DFT results

formula, symmetry, method, remark, result
BaMg₉Ge₂, P6/mmm, r2SCAN, -, V/N 25 Å³/atom
RbBiF6, P42/m, r2SCAN, without LO-TO splitting, highest-frequency Γ mode without LO–TO splitting 586 cm^-1
LiSbSe₂, Cm, r2SCAN+rVV10, -, formation energy from the elements -0.7 eV/atom
KNbSe2, P63/mmc, "a thermal average over PBEsol's bands (fitted to HSE06's, with spin-orbit coupling)", -, "m*_cond (electrons, HSE06 bands) 0.708 m_0"